Simulation summary

[PW6B95-D3(BJ)//ωB97X-D3(BJ)] the reactant complex of the gas-phase abstraction Ru(EtCp)2 + H → Ru(cyclo[C(CH2CH2)CHCHCHCH])(EtCp) + H2, doublet (remark: not checked against measurements): enthalpy change from the free reactants at 298 K = -2.5 kJ/mol
[PW6B95-D3(BJ)//ωB97X-D3(BJ)] the reactant complex of the gas-phase ligand exchange WF6 + AlI3 → WF5I + AlFI2, singlet (remark: not checked against measurements): enthalpy change from the free reactants at 298 K = -29.5 kJ/mol
[r2SCAN-D4//ωB97X-D3(BJ)] TiBr₄···SiH₃ pre-reaction complex for gas-phase abstraction leading to TiBr₃ + SiH₃Br, S = 1/2 (remark: not checked against measurements): enthalpy change from the free reactants at 298 K = -2.0 kJ/mol
[PW6B95-D3(BJ)//ωB97X-D3(BJ)] intermediate in the gas-phase exchange of ligands between TaF₅ and Al(CH₃)₂Cl to give TaClF₄ and Al(CH₃)₂F, spin multiplicity 1, containing both the breaking and the forming bonds (remark: not checked against measurements): enthalpy change from the free reactants at 298 K = -128.1 kJ/mol
[ωB97M-V//ωB97X-D3(BJ)] pre-reaction complex of the gas-phase protolysis HfCl₄ + H₂O₂ → Hf(OOH)Cl₃ + HCl, multiplicity: singlet (remark: not checked against measurements): enthalpy change from the free reactants at 298 K = -62.7 kJ/mol
[ωB97M-V//ωB97X-D3(BJ)] pre-reaction complex of the gas-phase silylation TaBr₅ + Si₂H₆ → Ta(SiH₃)Br₄ + SiH₃Br, multiplicity: singlet (remark: not checked against measurements): enthalpy change from the free reactants at 298 K = -20.5 kJ/mol
[ωB97M-V//ωB97X-D3(BJ)] intermediate of the gas-phase reaction HN(CH3)2 + Si(OH)3(Si(OH)3) → SiH(OH)3 + Si(OH)3(N(CH3)2), singlet, whose only reacting bonds are the old H-N and the new Si-N; second reactant: a molecular model of an oxygen vacancy, which is an Si-Si bond; surface modeled: silica (remark: not checked against measurements): enthalpy change from the free reactants at 298 K = 19.1 kJ/mol
[PBE0-D3(BJ)//ωB97X-D3(BJ)] the reactant complex of the gas-phase abstraction Ru(EtCp)(dmpd) + OH → Ru(cyclo[C(CHCH3)CHCHCHCH])(dmpd) + H2O, doublet; dmpd: 2,4-dimethylpentadienyl (remark: not checked against measurements): enthalpy change from the free reactants at 298 K = -42.2 kJ/mol
[r2SCAN-D4//ωB97X-D3(BJ)] pre-reaction complex of the gas-phase protolysis AlH(CH₃)₂ + HCOOH → Al(HCOO)(CH₃)₂ + H₂, multiplicity: singlet (remark: not checked against measurements): enthalpy change from the free reactants at 298 K = -117.4 kJ/mol
[ωB97M-V//ωB97X-D3(BJ)] the reactant complex of the gas-phase abstraction CuI + CH3 → Cu + CH3I, doublet (remark: not checked against measurements): enthalpy change from the free reactants at 298 K = -102.0 kJ/mol
[ωB97M-V//ωB97X-D3(BJ)] post-reaction complex of the ligand exchange MoCl₅ + Zn(C₂H₅)₂ → Mo(C₂H₅)Cl₄ + Zn(C₂H₅)Cl in the gas phase, S = 1/2 (remark: not checked against measurements): enthalpy change from the free reactants at 298 K = -190.5 kJ/mol
[PW6B95-D3(BJ)//ωB97X-D3(BJ)] the reactant complex of the gas-phase ligand exchange SiHCl3 + AlI3 → SiHCl2I + AlClI2, singlet (remark: not checked against measurements): enthalpy change from the free reactants at 298 K = -32.6 kJ/mol
[r2SCAN-D4//ωB97X-D3(BJ)] pre-reaction complex of the gas-phase silylation AlF₃ + SiH₂Cl₂ → Al(SiHCl₂)F₂ + HF, multiplicity: singlet (remark: not checked against measurements): enthalpy change from the free reactants at 298 K = -61.3 kJ/mol
[r2SCAN-D4//ωB97X-D3(BJ)] product complex of the gas-phase reaction WF6 + Si(OH)(CH3)(OSiH3)2 → W(OSi(CH3)(OSiH3)2)F5 + HF, singlet; second reactant: a molecular model of a silanol beside a methyl; surface modeled: a low-k organosilicate (remark: not checked against measurements): enthalpy change from the free reactants at 298 K = -43.6 kJ/mol
[PBE0-D3(BJ)//ωB97X-D3(BJ)] the reactant complex of the gas-phase protolysis WOF4 + N2H4 → WO(NH2NH)F3 + HF, singlet (remark: not checked against measurements): enthalpy change from the free reactants at 298 K = -105.2 kJ/mol
[PW6B95-D3(BJ)//ωB97X-D3(BJ)] post-reaction complex of the ligand exchange MoO₂Br₂ + Al(C₂H₅)₃ → MoO₂(C₂H₅)Br + Al(C₂H₅)₂Br in the gas phase, multiplicity: singlet (remark: not checked against measurements): enthalpy change from the free reactants at 298 K = -175.8 kJ/mol
[PBE0-D3(BJ)//ωB97X-D3(BJ)] an intermediate of the gas-phase ligand exchange Ta(CH3)3Cl2 + AlH3 → TaH(CH3)3Cl + AlH2Cl, singlet, with both the old and the new bonds (remark: not checked against measurements): enthalpy change from the free reactants at 298 K = -92.5 kJ/mol
[r2SCAN-D4//ωB97X-D3(BJ)] post-reaction complex in the gas-phase reaction of Si(OCH₃)₃(CH₂CH₂CH₃) with HOSiH₂OSiH₂OH to give Si(OCH₃)₂(CH₂CH₂CH₃)(OSiH₂OSiH₂OH) and CH₃OH, singlet; second reactant: a molecular model of a pair of neighbouring silanols; surface modeled: silica (remark: not checked against measurements): enthalpy change from the free reactants at 298 K = -81.1 kJ/mol
[r2SCAN-D4//ωB97X-D3(BJ)] reactant complex of the gas-phase abstraction Al(N(CH3)2)3 + OH → Al(CH3NCH2)(N(CH3)2)2 + H2O, S = 1/2 (remark: not checked against measurements): enthalpy change from the free reactants at 298 K = -320.9 kJ/mol
[PBE0-D3(BJ)//ωB97X-D3(BJ)] pre-reaction complex of the gas-phase oxidative addition IrCl(CO)₂ + NH₃ → IrH(NH₂)Cl(CO)₂, multiplicity: singlet (remark: not checked against measurements): enthalpy change from the free reactants at 298 K = -161.4 kJ/mol
[PW6B95-D3(BJ)//ωB97X-D3(BJ)] intermediate of the gas-phase reaction Hf(CH3O)(MeCp)2(CH3) + cyclo[OSiH2OSiH2] → Hf(OSiH2OSiH2OCH3)(MeCp)2(CH3), singlet, with both the old and the new bonds; second reactant: a molecular model of a siloxane ring of two Si; surface modeled: silica (remark: not checked against measurements): enthalpy change from the free reactants at 298 K = -104.0 kJ/mol
[PW6B95-D3(BJ)//ωB97X-D3(BJ)] the product complex of the gas-phase ligand exchange Ga(CH3)3 + BCl3 → Ga(CH3)2Cl + BCl2CH3, singlet (remark: not checked against measurements): enthalpy change from the free reactants at 298 K = -127.8 kJ/mol
[ωB97M-V//ωB97X-D3(BJ)] pre-reaction complex of the gas-phase oxidative addition Ru(CO)₄ + H₂O → RuH(OH)(CO)₄, multiplicity: singlet (remark: not checked against measurements): enthalpy change from the free reactants at 298 K = -28.7 kJ/mol
[ωB97M-V//ωB97X-D3(BJ)] the reactant complex of the gas-phase reaction HN(CH3)2 + Si(OH)3(Si(OH)3) → SiH(OH)3 + Si(OH)3(N(CH3)2), singlet; second reactant: a molecular model of an oxygen vacancy, which is an Si-Si bond; surface modeled: silica (remark: not checked against measurements): enthalpy change from the free reactants at 298 K = -47.3 kJ/mol
[r2SCAN-D4//ωB97X-D3(BJ)] reactant complex of the gas-phase abstraction TiCpCl3 + CH3 → TiCpCl2 + CH3Cl, S = 1/2 (remark: not checked against measurements): enthalpy change from the free reactants at 298 K = -3.8 kJ/mol
[r2SCAN-D4//ωB97X-D3(BJ)] reactant-side complex in the vapor-phase reaction between Si(CH₃)₃(OCH₃) and Si(OH)(NH₂)₃ (product Si(CH₃)₃(OSi(NH₂)₃), byproduct CH₃OH), singlet; second reactant: a molecular model of a silanol on nitride; surface modeled: silicon nitride (remark: not checked against measurements): enthalpy change from the free reactants at 298 K = -30.1 kJ/mol
[PW6B95-D3(BJ)//ωB97X-D3(BJ)] the reactant complex of the gas-phase reaction Hf(CH3O)3Cp + SiH3NHSiH3 → Hf(N(SiH3)2)(CH3O)2Cp + CH3OH, singlet; second reactant: a molecular model of an imide bridge; surface modeled: silicon nitride (remark: not checked against measurements): enthalpy change from the free reactants at 298 K = -38.8 kJ/mol
[r2SCAN-D4//ωB97X-D3(BJ)] product complex of the gas-phase reaction Si(OCH3)3(CH2CH2CH3) + Si(OH)3(Si(OH)3) → Si(OCH3)2(Si(OH)3)(CH2CH2CH3) + Si(OH)3(OCH3), singlet; second reactant: a molecular model of an oxygen vacancy, which is an Si-Si bond; surface modeled: silica (remark: not checked against measurements): enthalpy change from the free reactants at 298 K = -75.1 kJ/mol
[PBE0-D3(BJ)//ωB97X-D3(BJ)] reactant complex (RC) for the ligand-exchange reaction WCl₆ + AlI₃ → WCl₅I + AlClI₂ in the gas phase, multiplicity: singlet (remark: not checked against measurements): enthalpy change from the free reactants at 298 K = -56.6 kJ/mol
[ωB97M-V//ωB97X-D3(BJ)] the reactant complex of the gas-phase protolysis IrCp(CO)2 + HCOOH → Ir(HCOO)(CO)2 + CpH, singlet (remark: not checked against measurements): enthalpy change from the free reactants at 298 K = -32.9 kJ/mol
[PW6B95-D3(BJ)//ωB97X-D3(BJ)] intermediate of the gas-phase ligand exchange Ir(acac)(CO)2 + AlCl3 → IrCl(CO)2 + Al(acac)Cl2, singlet, with both the old and the new bonds; acac: acetylacetonate (remark: not checked against measurements): enthalpy change from the free reactants at 298 K = -135.4 kJ/mol
[ωB97M-V//ωB97X-D3(BJ)] product complex of the gas-phase protolysis Cu(hfac)(vtms) + HCl → Cu(vtms)Cl + Hhfac, singlet; Hhfac: hexafluoroacetylacetone (enol), hfac: hexafluoroacetylacetonate, vtms: vinyltrimethylsilane, SiC5H12 (remark: not checked against measurements): enthalpy change from the free reactants at 298 K = -23.8 kJ/mol